DFT results

At the PBEsol level, the (100) surface of NaBGeO4 (space group No. 82) (film 9.6 angstroms in thickness) shows a surface energy of 1.42 J/m².